Q: What does RPBE//rev-vdW-DF2 give for the reaction Rh(Me-amd)* + H* → Rh* + HMe-amd* on Rh(111) (HMe-amd: N,N'-dimethylacetamidine, Me-amd: N,N'-dimethylacetamidinate) (remark: this method puts whole depositions too far uphill)?
A: The reaction energy with each species adsorbed separately is 0.21 eV.

Q: What does RPBE//rev-vdW-DF2 give for the elementary step Ti(NH2)Cl4* → TiCl4* + NH2* on TiN(100) with mixed N/Ti termination (remark: this method puts whole depositions too far uphill)?
A: The reaction energy with each species adsorbed separately is 0.00 eV.

Q: What does RPBE//rev-vdW-DF2 give for the reaction SiF2N(CH3)2* → N(CH3)2* + SiF2* on Si-terminated PtSi(011) (axes b < a < c) (remark: not checked against measurements)?
A: The reaction energy with each species adsorbed separately is -0.04 eV.

Q: What does r²SCAN+rVV10//rev-vdW-DF2 give for the reaction MoHCp2* → MoCp2* + H* on Mo/N-terminated β-Mo2N(001) (remark: this method puts whole depositions too far uphill)?
A: The reaction energy with each species adsorbed separately is -0.17 eV.

Task: estimate the RPBE//rev-vdW-DF2 result for the elementary step Al(CH3)2Cl* → Al(CH3)Cl* + CH3* on RhAl(110) with mixed Al/Rh termination (remark: this method puts whole depositions too far uphill).
Answer: reaction energy with each species adsorbed separately -0.16 eV

Q: What does HSE06-D3(BJ)//r²SCAN+rVV10 give for the reaction 2 Sb (top layer) → Sb2(g) + a dimer vacancy (desorption of a group V dimer) at the two atoms of one dimer (bare Sb and bare Sb) on clean Si(001)-2×1, strained by −3.0% in its plane, with its top layer of Sb (A = 2.22 nm² per surface cell) (remark: not checked against measurements; for the first to leave a perfect terrace)?
A: The reaction energy with products at infinite separation is 4.65 eV, the ΔE_rxn (adsorbed products, before desorption) is 3.31 eV and the product desorption energy is 1.34 eV.

Q: What does rev-vdW-DF2 give for the dissociation of adsorbed (CH3)3CNH2 into adsorbed (CH3)3CNH and H on W(110) (remark: not checked against measurements)?
A: The reaction energy with each species adsorbed separately is -0.87 eV.

Q: What does ωB97M-V//r²SCAN+rVV10 give for the ligand transfer F* + Hacac → acac* + HF, which hands acac to a top La atom (originally bonded to 9 F) on LaF3(0001) (1.33 nm² cell) (remark: not checked against measurements; other bonds change too)?
A: The reaction energy to the adsorbed products, referenced to the separated reactants, excluding desorption is -0.46 eV.

Q: What does RPBE//rev-vdW-DF2 give for the reaction iPr-dad* → CH3CH(CH3)NCHCNCH(CH3)CH3* + H* on Co/Si-terminated CoSi(100) (iPr-dad: 1,4-diisopropyl-1,4-diazabutadiene) (remark: not checked against measurements)?
A: The reaction energy with each species adsorbed separately is -0.13 eV.

Task: estimate the r²SCAN+rVV10//rev-vdW-DF2 result for the reaction cyclo[C(CH2CH3)CH2CH2CH2CH2]* → cyclo[C(CH2CH3)CH2CH2CH2CH]* + H* on Ni-terminated δ-Ni2Si(100) (axes b < a < c) (remark: not checked against measurements).
Answer: reaction energy with each species adsorbed separately -0.39 eV

Task: estimate the r²SCAN+rVV10 result for the reaction [C4H9S]* + MoO2Cl2 → Cl* + [C4H9S]MoO2Cl at a full inhibitor layer of butanethiol (bound by BuSH + OH* → C4H9S* + H2O; 4.1 per nm²) on OH-terminated a-WO3 (4.1 OH/nm²) as a model for tungsten native oxide (A = 1.46 nm² per cell) (remark: not checked against measurements; one patch of a glass that a learned potential made; the separated products may be too high).
Answer: reaction energy from the separated reactants to the separated products 0.38 eV

Task: estimate the rev-vdW-DF2 result for CH3O* → HCHO* + H* on the Si-terminated NiSi2(111) surface (remark: not checked against measurements).
Answer: reaction energy with each species adsorbed separately 0.73 eV

Task: estimate the RPBE//rev-vdW-DF2 result for splitting of P(CH3)3* into co-products P(CH3)2* and CH3* on the (111) face of copper (remark: not checked against measurements).
Answer: reaction energy with each species adsorbed separately 1.01 eV

Q: What does optB88-vdW//rev-vdW-DF2 give for splitting of chemisorbed SiCl2F into adsorbed SiClF and a chlorine adatom on Si-terminated MoSi2(112) with the tetragonal structure (remark: not checked against measurements)?
A: The reaction energy with each species adsorbed separately is -0.18 eV.

Task: estimate the HSE06-D3(BJ)//r²SCAN+rVV10 result for the etch step *HfF4 + HCl(g) → *HfF4-Cl + H (on 1 O) (HCl splitting its H-Cl bond) on F-covered amorphous HfO2 (6.7 F atoms/nm²) (initial first coordination shell of one Hf: O at 1.96, 2.03, 2.03 Å and F at 2.16, 2.18, 2.25, 2.43 Å, in-plane cell area 1.19 nm²) (remark: not checked against measurements; one patch of a glass that a learned potential made; one site of one small amorphous model; other bonds change too; the product isn't quite the equation's; the surface is metastable, as it has a lower form).
Answer: ΔE_rxn (separated reactants → product) -1.31 eV

Task: estimate the optB88-vdW//r²SCAN+rVV10 result for the reaction Si(nPr)(OMe)3 → Si(nPr)(OMe)2* + OMe* (Si(nPr)(OMe)3 = trimethoxy(propyl)silane) on bare ruthenium(0001) (A = 1.01 nm² per cell) (remark: not checked against measurements).
Answer: energy change from isolated reactants to adsorbed products, surface annealed -1.95 eV

Q: What does rev-vdW-DF2//r²SCAN+rVV10 give for the reaction Ru(tmm)(CO)3 → Ru(CO)3* + tmm* (Ru(tmm)(CO)3 = tricarbonyl(trimethylenemethane)ruthenium) on clean TiSi2(001) with the C54 structure (A = 1.57 nm² per cell) (remark: not checked against measurements; the slab has a lower form)?
A: The reaction energy to the adsorbed products, relative to the separated reactants is -3.87 eV.

Task: estimate the optB88-vdW//rev-vdW-DF2 result for the dissociation of adsorbed HCHO into adsorbed HCO and H on Pt(111) (remark: not checked against measurements).
Answer: reaction energy with each species adsorbed separately -0.68 eV

Task: estimate the ωB97M-V//r²SCAN+rVV10 result for the etch step (*Si)SiCl3 → *SiCl + SiCl2(g) (SiCl2 leaving; once the site has reacted with 2 HCl) on Si(100)-(2×1):H with one H on each dimer atom (surface area of 1.18 nm² per cell) (remark: r2SCAN+rVV10 missed its lab check on desorption).
Answer: ΔE_rxn (to separated products) 1.76 eV and E_des of the gaseous product 0.41 eV

Q: What does RPBE//rev-vdW-DF2 give for the reaction CH3CCH3* → CH3CCH2* + H* on Al-terminated γ-TiAl(110) (remark: not checked against measurements)?
A: The reaction energy with each species adsorbed separately is -0.11 eV.

Task: estimate the r²SCAN+rVV10//rev-vdW-DF2 result for the reaction Nb(CH3O)3* → Nb(CH3O)2* + CH3O* on Si-terminated NbSi2(10-12) (remark: this method puts whole depositions too far uphill).
Answer: reaction energy with each species adsorbed separately -0.50 eV

Q: What does r²SCAN+rVV10 give for the reaction Ru(PhEt)(Et-chd·H)* + H2 → Ru(Et-chd·H)(H2)* + PhEt on Cu2O(100) with 5.6 bridging OH per nm² (a model of copper's native oxide), carrying the product of O-H* + Ru(PhEt)(Et-chd) → O-Ru(PhEt)(Et-chd·H)* (A = 1.43 nm² per cell) (remark: not checked against measurements)?
A: The reaction energy from the separated reactants to the separated products is 0.77 eV.

Task: estimate the optB88-vdW//rev-vdW-DF2 result for CH3OH* → CH3O* + H* on Co/Si-terminated CoSi2(110) (remark: not checked against measurements).
Answer: reaction energy with each species adsorbed separately -0.94 eV

Task: estimate the rev-vdW-DF2//r²SCAN+rVV10 result for the etch step HBr(g) → Br (on 4 Ni) + H (on 4 Ni) (HBr breaking its H-Br bond) on adsorbate-free Ni(100) (surface area of 0.96 nm² per cell) (remark: not checked against measurements).
Answer: ΔE_rxn (separated reactants → product) -2.48 eV